We ran r2SCAN+rVV10//rev-vdW-DF2 on AlI₃(a) → AlI₂(a) + I(a) on the Al-terminated (110) face of Al₃Ta (remark: this method puts whole depositions too far uphill) and found that its ΔE_rxn (species adsorbed separately) is 0.28 eV.
When gaseous HOBr⁺ (doublet, cation of: hypobromous acid) is calculated with ωB97X-D3(BJ), the zero-point energy correction is 0.350 eV.
When Sc-doped polar orthorhombic ZrO₂ (Pca2₁) with Sc on 6.25% of cation sites and charge-compensating vacancies on 1.56% of O sites (biaxially strained (-1%) (001) film, one Zr₃₀Sc₂O₆₃ special quasi-random supercell, monodomain state, direction 1 the long axis and direction 3 the polar axis, with P measured from fluorite) is calculated with r2SCAN (remark: not checked against measurements), the elastic stiffness coefficient c44 (Voigt notation) is 81 GPa, the elastic stiffness coefficient c55 (Voigt notation) is 83 GPa and the elastic stiffness coefficient c66 (Voigt notation) is 120 GPa.
We ran r2SCAN on an O atom (bonded to 2 In, 1 Ga and 1 Zn; 2.82 Å from the defect) at interstitial H (charge +1; as a hydroxyl; nearest metals Ga at 2.5 Å, Zn at 2.7 Å, In at 2.9 Å, Ga at 3.0 Å and In at 3.0 Å) in amorphous InGaZnO4 of low density (5.24 g/cm³) (remark: not checked against measurements; a learned potential made the glass; without the cell's charged background, about 0.2 eV higher per unit of positive charge; with the core hole its sign may differ) and found that its initial-state oxygen 1s core-electron binding energy minus its mean value in the film without defects is 0.42 eV and its initial-state contribution to the O 1s binding energy shift, referenced to the same atom with no defect present is 0.18 eV.
We ran DD-RSH-CAM on tin at the aluminum position in YAl₃N₄ (Cm, no. 8) (ordered-alloy cell, site 2a, N coordination number 4, mean interatomic distance to these N atoms 1.96 Å) and found that its Sn–N nearest-neighbour bond length for charge +1 is 2.07 Å, its off-center distance of the Sn dopant, charge state +1 is 0.05 Å, its Sn–N nearest-neighbour bond length for charge -1 is 2.18 Å, its off-center distance of the Sn dopant, charge state -1 is 0.16 Å, its Sn–N nearest-neighbour bond length for charge -3 is 2.28 Å and its off-center distance of the Sn dopant, charge state -3 is 0.45 Å.
We ran r2SCAN+rVV10 on bis(cyclopentadienyl)dihydridomolybdenum adsorbed on a full inhibitor layer of (dimethylamino)trimethylsilane (bound by SiMe3(NMe2) + H* → SiC3H9* + C2H7N; 2.8 per nm²), less one molecule per cell, on amorphous SiO₂ surface with an OH density of 4.1 nm⁻² (in-plane cell area 1.45 nm²) (remark: not checked against measurements; one patch of a glass that a learned potential made; the slab has a lower form) and found that its molecular adsorption energy (negative if bound) is -0.71 eV.
When one K atom on suspended single-layer 1T-ZrS₂ with a closest-spaced pair of V_S, one per face (at its adsorption site) is calculated with r2SCAN+rVV10 (remark: the spin state depends on the k-mesh), the m_Hirshfeld(K) is 0.03 μ_B and the spin moment of the whole cell (N↑ − N↓) is 1 μ_B.
We ran B2GP-PLYP-D3(BJ)//ωB97X-D3(BJ) on the gas-phase DEA pathway of Ni(CO)₂(PH₃) with Ni(CO)₂⁻ as the ionic fragment and PH₃ as the neutral fragment (remark: not checked against measurements; the double hybrid and the other functionals disagree; spin-contaminated) and found that its thermodynamic energy threshold E_thr at 0 K is 2.77 eV.
We ran HSE06 on r2SCAN geometries on an Bi atom dissolved interstitially in amorphous Si₃N₄ (charge state q = 0, lowest-energy site per supercell, averaged over supercells) (remark: not checked against measurements; a learned potential made the glass; the guest binds to a flaw of the glass in some cells; charge or spin leaves the guest in some cells) and found that its solution energy relative to an isolated Bi atom is 1.72 eV.
When the etch step SF6(g) → 2 F (each on 1 Zr) + SF4 (on 1 Zr), where the SF4 is held only through its F, with no bond from its S to the surface (SF6 breaking its S-F bond) on pristine ZrN(100) surface (1.36 nm² slab cell) is calculated with r2SCAN+rVV10 (remark: not checked against measurements; its electronic state is in doubt), the reaction energy from the separated reactants to the product is -7.19 eV.
We ran rev-vdW-DF2//r2SCAN+rVV10 on the etch step *PtCl2 + *Cl → PtCl3(g) (the Pt is an adatom, and takes Cl from the terrace) on Pt(111) with 0.9 Cl/nm² on the terrace (1.07 nm² slab cell) (remark: not checked against measurements; its electronic state is in doubt) and found that its reaction energy with the adsorbed products as the final state is -0.02 eV.
We ran scalar-relativistic CCSD(T) on an isolated system of one neutral aluminum atom and one neutral thallium atom (head-on impact, CM-frame energies, lowest electronic state obtained) (remark: not checked against measurements) and found that its r_min at 300 eV is 0.823 Å.
We ran CCSD(T)//ωB97X-D3(BJ) on the gas-phase electron–TiFCl₂ collision process yielding the TiFCl⁺ fragment ion, a neutral Cl atom and 2 free electrons (remark: not checked against measurements) and found that its thermodynamic energy threshold E_thr at 0 K is 12.75 eV.
We ran harmonic transition-state theory on r2SCAN+rVV10//rev-vdW-DF2 on the reaction Mo((CH3)3CN)2(CH3)Cl* → Mo((CH3)3CN)2Cl* + CH3* on Mo(110) (remark: the same calculation in rev-vdW-DF2 missed its lab check on barriers; a ligand is bound by another atom than usual; further bonds break past the saddle) and found that its log10 of the forward rate coefficient in s⁻¹ at 200 °C is 10.7, its log10 of the forward rate coefficient in s⁻¹ at 300 °C is 11.1 and its log10 of the forward rate coefficient in s⁻¹ at 400 °C is 11.4.
We ran HSE06 on a (-201) twinning interface in monoclinic ZrO₂ (remark: from thin grains and few k-points, so it can be tenths of an eV off) and found that its theoretical Eg is 5.33 eV, its highest occupied state energy referenced to the bulk valence-band maximum is -0.04 eV and its lowest unoccupied level relative to the bulk conduction band minimum is 0.00 eV.
We ran CCSD(T)//ωB97X-D3(BJ) on dissociative electron capture by PtCl to give Pt + Cl⁻ in the gas phase (remark: not checked against measurements; a ground state's spin is unsure) and found that its thermodynamic energy threshold E_thr at 0 K is -0.27 eV.
When a RuAl(110)/Pca2_1-Hf₀.₅Zr₀.₅O₂(001)/RuAl(110) heterostructure under short-circuit boundary conditions (monodomain ordered-alloy ferroelectric 6 cation layers thick, CsCl-type RuAl constrained to its in-plane lattice, abrupt interfaces, polarization with respect to Fm-3m fluorite) is calculated with r2SCAN+rVV10 (remark: not checked against measurements), the average out-of-plane polar off-centering of cations relative to anions in the bulk is 0.29 Å.
When the etch step (*N)2SiF2 + HF(g) → (*N)SiF3 + *NH (HF breaking the Si-N back bond; once the site has reacted with 1 HF) on amorphous Si3N4 with 4.3 NH2 and 4.3 NH per nm² (at the Si that starts bonded to F at 1.59, F at 1.61, N at 1.73 and N at 1.75 Å, whose 1.73 Å bond breaks, 1.16 nm² cell) is calculated with HSE06-D3(BJ)//r2SCAN+rVV10 (remark: its edge-sharing tetrahedra may be unusually reactive; one patch of a glass that a learned potential made; one site of one small amorphous model; the surface is metastable, as it has a lower form), the theoretical post-reaction thin-slab bandgap (products adsorbed, surface states included) is 4.72 eV.
When an extra Co atom in hydrogenated amorphous silicon carbonitride (SiCN:H) with 39% H (mean over cells' lowest sites) is calculated with PBEsol on r2SCAN geometries (remark: not checked against measurements; the glass is a bond-switching model; charge or spin leaves the guest in some cells; this method may prefer other sites; inside a band), the triple donor level (3+/2+) above Ev is -1.17 eV.
When an isolated pair of neutral Ne and Au atoms (lowest electronic state found, classical scattering by the repulsive part of the potential, by centre-of-mass energy) is calculated with scalar-relativistic Hartree-Fock (remark: not checked against measurements), the diffusion cross section at 100 eV is 3.57 Å², the diffusion cross section at 300 eV is 2.16 Å², the diffusion cross section at 1000 eV is 1.11 Å² and the diffusion cross section at 3000 eV is 0.549 Å².
We ran r2SCAN+rVV10 on monoclinic (P21/c) Hf₀.₅Zr₀.₅O₂ with La on 6.25% and Sc on 6.25% of cation sites and compensating vacancies on 3.12% of O sites (zero external stress, random alloy modelled by one Hf₁₄Zr₁₄La₂Sc₂O₆₂ SQS) and found that its average Z*_Born(La) is 4.24 e, its average Z*_Born(Hf) is 5.11 e, its average Z*_Born(Zr) is 5.23 e, its average Z*_Born(Sc) is 3.92 e and its average Z*_Born(O) is -2.60 e.
We ran G0W0@r2SCAN + r2SCAN relaxation energies on scandium at the carbon position in 3C-carborundum (remark: less sure for a partly filled d or f shell; a charge may not be stable; an unsure finite-size correction; not converged with the cell's size; not checked against measurements) and found that its transition level (4+/3+) above Ev is 0.14 eV.
When Si–O bond cleavage in Si(OH)₃-OGa(OH)₂(H₂O) (gallium silicate cluster model) by HF in aqueous solution (associative attack at 1 molar etchant, with 3 more water molecules included explicitly) is calculated with ωB97M-V/C-PCM//B3LYP-D4 (remark: this method missed its lab check; includes the metal's uptake of water; the metal may hold too few waters; forms with a further bridge, which can be much lower, were left out), the free energy of the product complex with respect to the isolated reactants at 25 °C is -10.5 kJ mol⁻¹.
We ran r2SCAN+rVV10 on r2SCAN geometries on an extra Ru atom in amorphous Zn2SiO4 (charge +2, mean over cells) (remark: not checked against measurements; a learned potential made the glass; a lower path may be missing) and found that its overall barrier to travel 10 Å from the most stable position is 3.18 eV.
When the vapor-phase ligand metathesis of HfF₄ with Al(CH₃)₃ giving Hf(CH₃)F₃ and Al(CH₃)₂F is calculated with r2SCAN-D4//ωB97X-D3(BJ) (remark: not checked against measurements), the 298 K reaction enthalpy is 13.5 kJ mol⁻¹.
We ran scalar-relativistic LDA on an isolated pair of neutral B and Cl atoms (lowest electronic state found, relative to the separate atoms) (remark: not checked against measurements) and found that its interaction energy ΔE_int at 0.07 Å is 10964.3 eV, its interaction energy ΔE_int at 0.1 Å is 6503.8 eV, its interaction energy ΔE_int at 0.125 Å is 4579.3 eV, its interaction energy ΔE_int at 0.15 Å is 3396.3 eV, its interaction energy ΔE_int at 0.2 Å is 2069.0 eV and its interaction energy ΔE_int at 0.25 Å is 1354.9 eV.
We ran LDA on polar orthorhombic (Pca2_1) ZrO₂, Ce on 6.25% of cation sites, dopants filling adjacent cation planes in turn, planes normal to the polar phase's c axis (zero stress, Zr₃₀Ce₂O₆₄ supercell, single domain, axis 1 ∥ long axis, axis 3 ∥ P (fluorite reference)) (remark: not checked against measurements) and found that its piezoelectric charge coefficient (d33) is -4.2 pm/V, its piezoelectric charge coefficient (d31) is -0.1 pm/V, its piezoelectric charge coefficient (d32) is -3.2 pm/V, its piezoelectric charge coefficient (d15) is -1.4 pm/V, its piezoelectric charge coefficient (d24) is 9.3 pm/V and its d33,f of a substrate-clamped film along the c axis is -5.45 pm/V.
We ran harmonic transition-state theory on rev-vdW-DF2 on BH₂Cl(a) → BHCl(a) + H(a) on the Ru(0001) facet (remark: this method missed its lab check on barriers) and found that its log10 of the forward rate coefficient in s⁻¹ at 200 °C is 12.1, its log10 of the forward rate coefficient in s⁻¹ at 300 °C is 12.4, its log10 of the forward rate coefficient in s⁻¹ at 400 °C is 12.6, its 300 °C reverse rate constant per site at unit coverages, log10(k/s⁻¹) is 11.7 and its log10 of the reaction probability per gas-surface collision at 300 °C is 0.0.
We ran ωB97X-D3(BJ) on gaseous SnHEt3⁻ (doublet, anion of: triethylhydridotin) (remark: the ion is at best metastable) and found that its lowest Hirshfeld spin population on one ethyl ligand is 0.02 and its highest Hirshfeld spin population on one ethyl ligand is 0.27.
We ran rev-vdW-DF2 on CHCCHC* on Ir(111) and found that its net atoms-in-molecules (AIM) charge of the adsorbate is -0.59 e, its ΔΦ upon adsorption (1 adsorbate per 1.03 nm²) is -0.73 eV and its highest harmonic wavenumber of the adsorbate is 3063 1/cm.
We ran ωB97M-V//ωB97X-D3(BJ) on the gas-phase dissociative ionization e⁻ + Ti(CH2SiMe3)Cl3 → TiCl3⁺ + CH2SiMe3 + 2 e⁻ (remark: not checked against measurements) and found that its thermodynamic energy threshold E_thr at 0 K is 11.44 eV.
When an ordered monolayer of the carboxylic acid C13H10O2 (R-COOH → RCOO* + H*, R = biphenyl-4-yl, H* on a surface anion) on bare monoclinic HfO2(-111) (4.58 molecules per nm², 2 per cell) is calculated with BEEF-vdW on rev-vdW-DF2 geometries (remark: this kind of calculation missed its lab check; such changes were mostly too negative), the ΔWF upon coating (vacuum-level offset, band bending not included) is -2.03 eV.